Simulation summary

[anisotropic Eliashberg theory in PBEsol] RhLi5N4 (No. 83): anisotropic Eliashberg Tc = 4.6 K